r2SCAN meta-GGA predicts that LiYMgN₂ (P3m1, #156) has a bulk modulus of 133 GPa.
r2SCAN meta-GGA gives MgZr₂Cu₂ (P4/mbm, #127) a bulk modulus of 106 GPa.
r2SCAN meta-GGA gives BiW₂O₇ (P2/c, #13) a bulk modulus of 102 GPa.
r2SCAN meta-GGA gives BaSrCa₄Ru₈Si₈ (P4̄2m, #111) a bulk modulus of 116 GPa.
r2SCAN meta-GGA gives MgVSi₂O₆ (C2/c, #15) a bulk modulus of 130 GPa.
DFT (PBEsol) gives Cd₂ZnBeTe₄ (Pc, #7) a bulk modulus of 47 GPa.
r2SCAN meta-GGA predicts that CaMn(BO₃)₂ (R3̄, #148) has a bulk modulus of 139 GPa.
r2SCAN+rVV10 gives Rb₃CuO₂ (P4₁2₁2, #92) a bulk modulus of 27 GPa.
r2SCAN meta-GGA predicts that Sr₂Pt (Pnma, #62) has a bulk modulus of 23 GPa.
r2SCAN+rVV10 gives BiMg₃I₃ (I4₁32, #214) a bulk modulus of 26 GPa.
r2SCAN+rVV10 predicts that KLiAgAsS₄ (I4̄, #82) has a bulk modulus of 36 GPa.
r2SCAN+rVV10 predicts that CsLi₁₁TaSb₃S₁₆ (P2₁, #4) has a bulk modulus of 27 GPa.
r2SCAN meta-GGA gives Ra2ZrTaO6 (R-3m) a bulk modulus of 173 GPa.
r2SCAN meta-GGA predicts that NiGaSi (P4/nmm, #129) has a bulk modulus of 147 GPa.
r2SCAN+rVV10 predicts that BaAgZnAlTe₄ (I4̄, #82) has a bulk modulus of 38 GPa.
r2SCAN meta-GGA predicts that Cr₄GaB₄ (Pmmm, #47) has a bulk modulus of 184 GPa.
r2SCAN meta-GGA predicts that Ta₁₆CuGe₄C₈Se₈ (P6₃/mmc, #194) has a bulk modulus of 116 GPa.
r2SCAN+rVV10 gives RbGaTe₂ (I4̄2d, #122) a bulk modulus of 22 GPa.
r2SCAN meta-GGA predicts that V15OsB16 (Pmm2) has a bulk modulus of 294 GPa.
r2SCAN+rVV10 gives RbK₂BiSe₃ (P2₁3, #198) a bulk modulus of 17 GPa.
r2SCAN meta-GGA gives Ni₅CuGe₂ (I4/mmm, #139) a bulk modulus of 205 GPa.
r2SCAN meta-GGA gives Cs2MgBr2Cl2 (I4/mmm) a bulk modulus of 19 GPa.
r2SCAN meta-GGA gives W₄PtC₃ (P6̄m2, #187) a bulk modulus of 365 GPa.
DFT (PBEsol) predicts that RbY₃Zr₂O₉ (P2₁/m, #11) has a bulk modulus of 126 GPa.
r2SCAN meta-GGA predicts that YScZrPbB₃N (P6̄m2, #187) has a bulk modulus of 126 GPa.
r2SCAN+U gives Tb3NiAlO7 (P63) a bulk modulus of 129 GPa.
DFT (PBEsol) gives LiBi₃O₅ (I23, #197) a bulk modulus of 51 GPa.
r2SCAN meta-GGA gives Cu₂Cr₃IrSe₈ (P4₃32, #212) a bulk modulus of 86 GPa.
r2SCAN meta-GGA predicts that Mn4Fe3CuAs4 (P-42m) has a bulk modulus of 94 GPa.
r2SCAN meta-GGA predicts that Hf₂Ta₆B₆C₅ (P6̄m2, #187) has a bulk modulus of 302 GPa.
r2SCAN meta-GGA gives LaSc₁₉Hf₄N₂₄ (I4/mmm, #139) a bulk modulus of 217 GPa.
r2SCAN+rVV10 predicts that Li4Hg16Cd13Mn2Se32 (Cmm2) has a bulk modulus of 48 GPa.